{"compound": "Y4Zn3Sn", "space_group": "R-3m", "system": "(10-10) surface, 7.3 Å thick layer", "method": "DFT-HSE06", "calculated band gap E_g [eV]": 0.00}
{"compound": "Pt3Cu4Sn", "space_group": "P-1", "method": "vdW-DF-cx", "calculated band gap E_g [eV]": 0.00}